Computed values

AlBNP [I2_12_12_1, orthorhombic]
functional: GW (G0W0@PBE)
calculated band gap: 1.31 eV

C3Hf4N [Pm-3m, cubic]
functional: PET-OMAD-S (machine-learned potential)
shear modulus (Hill average): 172.1 GPa
Young's modulus (Hill average): 416.8 GPa
energy of mixing from HfN and HfC in the Fm-3m structure: -65.21 meV/atom
Poisson's ratio (Hill average): 0.211
longitudinal speed of sound in a polycrystal: 5.966 km/s
transverse speed of sound in a polycrystal: 3.610 km/s

scheelite GeO4Th(001) slab, 11.5 Å film
functional: r2SCAN+D3(BJ)-ATM
electron affinity: 2.50 eV

PtPI [P3m1]
functional: PW91
density of states within about 0.2 eV of the Fermi level: 0.421 states/eV per atom
mean Fermi velocity: 5.602 10⁵ m/s

Al5InN6 [P3m1, trigonal]
functional: HSE06 hybrid DFT
calculated widest gap near the Fermi level: 2.717 eV
calculated gap between filled and empty levels: 2.717 eV

O4SiTi(001) slab [P2/c, monoclinic], 8.9 Å film
functional: GGA-PBE
calculated band gap: 1.65 eV

InNi2Sb [Pmn2_1, orthorhombic]
functional: GGA-PBEsol
density of states within about 0.2 eV of the Fermi level: 0.380 states/eV per atom

α-BiFeO3, neutral O vacancy, 40-atom cell
functional: GGA-PBEsol
net spin moment of the cell: 0.000 μB
largest spin moment on one atom: 3.388 μB

Na2NiTiO4 [P2/m], neutral Na vacancy (site 1 of 2), 32-atom cell
functional: GGA-PBE
remark: doubtful: the cell's symmetry or starting geometry may have kept it from a lower structure
mean outward shift of the defect site's first shell of neighbours: 0.076 Å
largest shift of a host atom: 0.117 Å

MgO6Zn5 [P3m1, trigonal]
functional: GGA-PBE
lattice constant a: 3.285 Å
lattice constant c: 15.80 Å

layered hexagonal AlN(0001) slab, 8.4 Å film
functional: DFT-LDA
ionization energy: 5.74 eV
measured: AlN (P63mc): ionisation energy 9.5 eV (air-exposed epitaxial film, unchanged after sputter and anneal, synchrotron ARUPS)

B2CSe, atomically thin sheet
functional: revPBE
remark: doubtful
electron affinity: 1.91 eV

AuI3Rb [C2/m, monoclinic]
functional: HSE06@PBE
calculated smallest direct gap: 1.300 eV

TiMoS2Te2 [P-6m2], N substituting for S, 1 in 8
functional: DFT-LDA
remark: doubtful
density of states within about 0.4 eV of the Fermi level: 0.552 states/eV per atom

N5Ta2W3 [P-6m2, hexagonal], C atom occupying a N lattice site (next to 6 Ta), 20% C
functional: r2SCAN meta-GGA
density of states within about 0.4 eV of the Fermi level: 0.384 states/eV per atom

InAlO3 [R32], neutral In vacancy, 40-atom cell, from the pure elements
functional: RPBE
remark: doubtful: it includes the strain energy of another functional's geometry
defect formation energy: 6.28 eV

Pb3S4SeSn2 [R3m, rhombohedral]
functional: PET-MAD-S 1.6 (machine-learned potential)
elastic constant C44: 40.31 GPa

Be2CaGe2(100) slab [P4/nmm, tetragonal], 8.1 Å film
functional: DFT-LDA
density of states within about 0.2 eV of the Fermi level: 0.260 states/eV per atom

AgH4LiN2 [Fdd2, orthorhombic]
functional: GGA-PBEsol
highest zone-centre vibration of the computed cell: 3400 cm⁻¹

ordered Mg0.5Cd0.5Te [I-42d, tetragonal]
functional: MACE-MPA-0 (machine-learned potential)
energy of formation: -0.69 eV/atom

MgZnIn4S8 [F-43m]
functional: PBEsol+D3(BJ)
energy of mixing from MgIn2S4 and ZnIn2S4 in the Fd-3m structure: 2.757 meV/atom
shear modulus (Hill average): 24.74 GPa
Young's modulus (Hill average): 67.05 GPa
highest zone-centre vibration of the computed cell: 371.3 cm⁻¹
Poisson's ratio (Hill average): 0.355
longitudinal speed of sound in a polycrystal: 4.989 km/s

CoCu2 [Fm-3m, cubic]
functional: MEAM (force field)
bulk modulus: 104 GPa

InP, slab model of the (110) surface, about 8 Å thick
functional: r2SCAN meta-GGA
electron affinity: 3.85 eV

SnSi2O6 [C2]
functional: GGA-PBEsol
volume: 14.1 Å³/atom

tetragonal AgGaS2(110) slab, 4.1 Å film
functional: PBE0@PBE
electron affinity: 3.28 eV

AsGaInP [Pm, monoclinic]
functional: GGA-PBE
calculated band gap: 0.45 eV

L11 CoPt(10-10) slab, 5.4 Å film
functional: PET-OMat-S (machine-learned potential)
surface energy: 2.13 J/m2

diamond-cubic Ge [Fd-3m], (111) surface, 6.7 Å film, hydrogen-capped
functional: r2SCAN meta-GGA
remark: doubtful: it includes the strain energy of another functional's geometry
surface energy relative to the bulk and H2 molecules: 0.284 J/m²

PtNi3Si4 [Pmc21]
functional: GGA-PBE
lattice constant a: 3.390 Å
lattice constant b: 11.50 Å
lattice constant c: 5.332 Å

ClOTi [Pmmn, orthorhombic], atomically thin sheet, 1 layer
functional: DFT-LDA
density of states within about 0.2 eV of the Fermi level: 0.520 states/eV per atom

1T-S2Sn, atomically thin sheet, 4 layers
functional: DFT-LDA
ionization energy: 6.79 eV
measured: S2Sn (P-3m1): ionisation energy 6.54 eV

CaSb2Zn2 [P-3m1, trigonal], neutral Zn vacancy, 30-atom cell, from the pure elements
functional: PET-OMAD-S (machine-learned potential)
defect formation energy: 1.07 eV